DFT results

orthorhombic TlGaF6 in No. 47 was studied in r2SCAN (remark: or more), where its maximum eigenvalue of the hole effective-mass tensor equals 50 m0.
Within r2SCAN+rVV10, monoclinic ScInF6 in No. 13 is found to have a maximum eigenvalue of the hole effective-mass tensor of 14.44 m0, a splitting between the top two valence bands at the VBM of 0.07 eV, a smallest vertical gap to the next band up among states near the conduction band edge of 1.06 eV, a minimum energy spacing between the highest and second-highest valence bands near the band edge of 0.00 eV, a splitting between the spin-up and spin-down conduction band minima of 0.00 eV and an energy separation between the VBM and the opposite-spin valence band edge of 0.00 eV.
rhombohedral indium fluoride (InF3) in No. 167 was studied in r2SCAN+rVV10, where its maximum eigenvalue of the hole effective-mass tensor equals 7.78 m0, its splitting between the top two valence bands at the VBM equals 0.06 eV, its smallest vertical gap to the next band up among states near the conduction band edge equals 5.00 eV and its minimum energy spacing between the highest and second-highest valence bands near the band edge equals 0.00 eV.
Within r2SCAN+rVV10, vacancy-ordered double perovskite potassium hexachlorotitanate is found to have a maximum eigenvalue of the hole effective-mass tensor of 1.76 m0, a splitting between the top two valence bands at the VBM of 0.00 eV, a smallest vertical gap to the next band up among states near the conduction band edge of 0.00 eV and a minimum energy spacing between the highest and second-highest valence bands near the band edge of 0.00 eV.
Within r2SCAN+rVV10, orthorhombic lithium gallate (LiGaO2) in No. 33 is found to have a maximum eigenvalue of the hole effective-mass tensor of 4.21 m0, a splitting between the top two valence bands at the VBM of 0.09 eV, a smallest vertical gap to the next band up among states near the conduction band edge of 3.17 eV, a minimum energy spacing between the highest and second-highest valence bands near the band edge of 0.01 eV, a splitting between the spin-up and spin-down conduction band minima of 0.00 eV and an energy separation between the VBM and the opposite-spin valence band edge of 0.00 eV.
monoclinic TlAlF6 in No. 14 was studied in r2SCAN+rVV10, where its maximum eigenvalue of the hole effective-mass tensor equals 4.36 m0, its splitting between the top two valence bands at the VBM equals 0.00 eV, its smallest vertical gap to the next band up among states near the conduction band edge equals 1.09 eV and its minimum energy spacing between the highest and second-highest valence bands near the band edge equals 0.00 eV.
PbCu2SiS4 in P3121 was studied in r2SCAN+rVV10, where its maximum eigenvalue of the hole effective-mass tensor equals 5.38 m0, its splitting between the top two valence bands at the VBM equals 0.22 eV, its smallest vertical gap to the next band up among states near the conduction band edge equals 0.00 eV, its minimum energy spacing between the highest and second-highest valence bands near the band edge equals 0.00 eV, its splitting between the spin-up and spin-down conduction band minima equals 0.00 eV and its energy separation between the VBM and the opposite-spin valence band edge equals 0.00 eV.
Within r2SCAN, monoclinic ZnIn2O2Cl4 in No. 12 is found to have a maximum eigenvalue of the hole effective-mass tensor of 13.7 m0, a splitting between the top two valence bands at the VBM of 0.64 eV, a smallest vertical gap to the next band up among states near the conduction band edge of 1.75 eV and a minimum energy spacing between the highest and second-highest valence bands near the band edge of 0.33 eV.
Within r2SCAN+rVV10, trigonal LiBiMgCl6 in No. 149 is found to have a maximum eigenvalue of the hole effective-mass tensor of 2.51 m0, a splitting between the top two valence bands at the VBM of 0.64 eV, a smallest vertical gap to the next band up among states near the conduction band edge of 0.38 eV and a minimum energy spacing between the highest and second-highest valence bands near the band edge of 0.54 eV.
Within r2SCAN+rVV10, rhombohedral TlScF6 in No. 148 is found to have a maximum eigenvalue of the hole effective-mass tensor of 12.69 m0, a splitting between the top two valence bands at the VBM of 0.20 eV, a smallest vertical gap to the next band up among states near the conduction band edge of 3.03 eV and a minimum energy spacing between the highest and second-highest valence bands near the band edge of 0.00 eV.
Within r2SCAN+rVV10, orthorhombic strontium stannate (SrSnO3) in No. 74 is found to have a maximum eigenvalue of the hole effective-mass tensor of 3.25 m0, a splitting between the top two valence bands at the VBM of 0.53 eV, a smallest vertical gap to the next band up among states near the conduction band edge of 3.67 eV and a minimum energy spacing between the highest and second-highest valence bands near the band edge of 0.15 eV.
Li2Al2TeO7 in R32 was studied in r2SCAN+rVV10, where its maximum eigenvalue of the hole effective-mass tensor equals 4.68 m0, its splitting between the top two valence bands at the VBM equals 0.30 eV, its smallest vertical gap to the next band up among states near the conduction band edge equals 3.29 eV and its minimum energy spacing between the highest and second-highest valence bands near the band edge equals 0.04 eV.
Within r2SCAN+rVV10, rhombohedral thallium hexafluoroantimonate (TlSbF6) in No. 148 is found to have a maximum eigenvalue of the hole effective-mass tensor of 7.34 m0, a splitting between the top two valence bands at the VBM of 1.79 eV, a smallest vertical gap to the next band up among states near the conduction band edge of 2.73 eV and a minimum energy spacing between the highest and second-highest valence bands near the band edge of 1.68 eV.
Within r2SCAN, rhombohedral TlIF6 in No. 148 is found to have a maximum eigenvalue of the hole effective-mass tensor of 5.02 m0, a splitting between the top two valence bands at the VBM of 2.33 eV, a smallest vertical gap to the next band up among states near the conduction band edge of 0.28 eV and a minimum energy spacing between the highest and second-highest valence bands near the band edge of 1.80 eV.
tetragonal stannous fluoride was studied in r2SCAN, where its maximum eigenvalue of the hole effective-mass tensor equals 1.98 m0, its splitting between the top two valence bands at the VBM equals 1.03 eV, its smallest vertical gap to the next band up among states near the conduction band edge equals 0.00 eV, its minimum energy spacing between the highest and second-highest valence bands near the band edge equals 0.50 eV, its splitting between the spin-up and spin-down conduction band minima equals 0.00 eV and its energy separation between the VBM and the opposite-spin valence band edge equals 0.00 eV.
Within r2SCAN+rVV10, PbInF7 in P21 is found to have a maximum eigenvalue of the hole effective-mass tensor of 47.37 m0, a splitting between the top two valence bands at the VBM of 0.11 eV, a smallest vertical gap to the next band up among states near the conduction band edge of 1.64 eV, a minimum energy spacing between the highest and second-highest valence bands near the band edge of 0.00 eV, a splitting between the spin-up and spin-down conduction band minima of 0.00 eV and an energy separation between the VBM and the opposite-spin valence band edge of 0.00 eV.
rhombohedral SrCd2Br6 in No. 148 was studied in r2SCAN, where its maximum eigenvalue of the hole effective-mass tensor equals 5.19 m0, its splitting between the top two valence bands at the VBM equals 0.12 eV, its smallest vertical gap to the next band up among states near the conduction band edge equals 1.15 eV, its minimum energy spacing between the highest and second-highest valence bands near the band edge equals 0.00 eV, its splitting between the spin-up and spin-down conduction band minima equals 0.00 eV and its energy separation between the VBM and the opposite-spin valence band edge equals 0.00 eV.
Within r2SCAN, tetragonal Rb2CdF4 in No. 139 (remark: or more) is found to have a maximum eigenvalue of the hole effective-mass tensor of 50 m0.
rhombohedral Na2ZrBr6 in No. 148 was studied in r2SCAN, where its maximum eigenvalue of the hole effective-mass tensor equals 2.65 m0, its splitting between the top two valence bands at the VBM equals 0.29 eV, its smallest vertical gap to the next band up among states near the conduction band edge equals 0.00 eV, its minimum energy spacing between the highest and second-highest valence bands near the band edge equals 0.15 eV, its splitting between the spin-up and spin-down conduction band minima equals 0.00 eV and its energy separation between the VBM and the opposite-spin valence band edge equals 0.00 eV.
Within r2SCAN, orthorhombic TlSbF8 in No. 65 (remark: or more) is found to have a maximum eigenvalue of the hole effective-mass tensor of 50 m0.
rhombohedral BaAl2O(BO3)2 in No. 155 was studied in r2SCAN+rVV10, where its maximum eigenvalue of the hole effective-mass tensor equals 12.1 m0, its splitting between the top two valence bands at the VBM equals 0.16 eV, its smallest vertical gap to the next band up among states near the conduction band edge equals 1.61 eV and its minimum energy spacing between the highest and second-highest valence bands near the band edge equals 0.00 eV.
tetragonal CdThV2O8 in No. 119 was studied in r2SCAN+rVV10, where its maximum eigenvalue of the hole effective-mass tensor equals 7.10 m0, its splitting between the top two valence bands at the VBM equals 0.10 eV, its smallest vertical gap to the next band up among states near the conduction band edge equals 0.13 eV and its minimum energy spacing between the highest and second-highest valence bands near the band edge equals 0.07 eV.
Within r2SCAN+rVV10, orthorhombic CsSn2O2F5 in No. 65 (remark: or more) is found to have a maximum eigenvalue of the hole effective-mass tensor of 50 m0.
calcite-type indium borate in No. 167 was studied in r2SCAN, where its maximum eigenvalue of the hole effective-mass tensor equals 4.06 m0, its splitting between the top two valence bands at the VBM equals 0.52 eV, its smallest vertical gap to the next band up among states near the conduction band edge equals 3.41 eV and its minimum energy spacing between the highest and second-highest valence bands near the band edge equals 0.19 eV.
trigonal PbCd2F6 in No. 162 was studied in r2SCAN+rVV10, where its maximum eigenvalue of the hole effective-mass tensor equals 1.39 m0, its splitting between the top two valence bands at the VBM equals 1.39 eV, its smallest vertical gap to the next band up among states near the conduction band edge equals 2.98 eV and its minimum energy spacing between the highest and second-highest valence bands near the band edge equals 1.27 eV.
Pb2ScSbO6 in Fm-3m was studied in r2SCAN+rVV10, where its maximum eigenvalue of the hole effective-mass tensor equals 0.74 m0, its splitting between the top two valence bands at the VBM equals 0.10 eV, its smallest vertical gap to the next band up among states near the conduction band edge equals 1.33 eV and its minimum energy spacing between the highest and second-highest valence bands near the band edge equals 0.01 eV.
ZnGa2I4 in P21 was studied in r2SCAN+rVV10, where its maximum eigenvalue of the hole effective-mass tensor equals 1.05 m0, its splitting between the top two valence bands at the VBM equals 0.43 eV, its smallest vertical gap to the next band up among states near the conduction band edge equals 0.09 eV, its minimum energy spacing between the highest and second-highest valence bands near the band edge equals 0.31 eV, its splitting between the spin-up and spin-down conduction band minima equals 0.00 eV and its energy separation between the VBM and the opposite-spin valence band edge equals 0.00 eV.
Within r2SCAN, tetragonal InSnF3 in No. 129 is found to have a maximum eigenvalue of the hole effective-mass tensor of 3.58 m0, a splitting between the top two valence bands at the VBM of 0.00 eV, a smallest vertical gap to the next band up among states near the conduction band edge of 0.00 eV, a minimum energy spacing between the highest and second-highest valence bands near the band edge of 0.00 eV, a splitting between the spin-up and spin-down conduction band minima of 0.00 eV and an energy separation between the VBM and the opposite-spin valence band edge of 0.00 eV.
tetragonal bismuth chloride oxide was studied in r2SCAN+rVV10, where its maximum eigenvalue of the hole effective-mass tensor equals 6.43 m0, its splitting between the top two valence bands at the VBM equals 0.33 eV, its smallest vertical gap to the next band up among states near the conduction band edge equals 0.47 eV and its minimum energy spacing between the highest and second-highest valence bands near the band edge equals 0.00 eV.
rhombohedral TlInF6 in No. 148 was studied in r2SCAN, where its maximum eigenvalue of the hole effective-mass tensor equals 5.08 m0, its splitting between the top two valence bands at the VBM equals 0.00 eV, its smallest vertical gap to the next band up among states near the conduction band edge equals 5.00 eV and its minimum energy spacing between the highest and second-highest valence bands near the band edge equals 0.00 eV.
Within r2SCAN+rVV10, orthorhombic HgZn2F6 in No. 62 is found to have a maximum eigenvalue of the hole effective-mass tensor of 17.87 m0, a splitting between the top two valence bands at the VBM of 0.08 eV, a smallest vertical gap to the next band up among states near the conduction band edge of 1.01 eV, a minimum energy spacing between the highest and second-highest valence bands near the band edge of 0.00 eV, a splitting between the spin-up and spin-down conduction band minima of 0.00 eV and an energy separation between the VBM and the opposite-spin valence band edge of 0.00 eV.
Within r2SCAN+rVV10, LiTl2InCl6 in Fm-3m is found to have a maximum eigenvalue of the hole effective-mass tensor of 1.73 m0, a splitting between the top two valence bands at the VBM of 0.10 eV, a smallest vertical gap to the next band up among states near the conduction band edge of 3.02 eV and a minimum energy spacing between the highest and second-highest valence bands near the band edge of 0.00 eV.